Calculated properties

With evGW@r2SCAN, we obtain for In3AlGe2S2 (No. 5) a calculated minimum direct band gap of 1.230 eV. With r2SCAN+D3(BJ), we obtain for the Mg-W-Pt compound Mg2WPt3 (No. 123) a formation energy per atom of -0.7 eV per atom. Calculations on TaNi2Si2 (tantalum nickel silicide) (No. 139) (on the lattice of HfNi2Si2) with PBEsol yield a DOS near EF (about ±0.2 eV) of 0.463 states/eV per atom. With r2SCAN, we obtain for RbLiGa2S4 (rubidium lithium gallium sulfide) (No. 82) (+1% biaxial strain in the (100) plane) an average volume per atom of 24 Å³/atom. With r2SCAN, we obtain for Cs3BS2O (No. 6) an average volume per atom of 47 Å³/atom. Calculations on In (No. 139) with HISS yield a DOS near EF (about ±0.2 eV) of 0.359 states/eV per atom and a mean magnitude of the group velocity on the Fermi surface of 18.67 10⁵ m/s. With vdW-DF-C09, we obtain for CuAl2-type CuIn2 a formation energy per atom of 0.0 eV per atom. With vdW-DF2, we obtain for the Ba-Sr-Sn compound BaSrSn (No. 216) a softest optical mode frequency at q = 0 (negative if unstable) of 88.12 1/cm. With CAM-B3LYP+SOC, we obtain for AuAgBeGeS4 (No. 82) an average volume per atom of 20 Å³/atom. Calculations on ordered InSe0.75S0.25 (No. 160) (at 2 GPa) with r2SCAN+D3(BJ) yield a calculated band-gap energy of 0.9 eV. Calculations on Cd2HgSe3 (cadmium mercury selenide) (No. 9) (-0.75% biaxial strain in the (001) plane) with HSEsol yield an average volume per atom of 28 Å³/atom. Calculations on Mg2Zn3S2Te3 (R3m) with PBEsol yield a B0 of 50 GPa.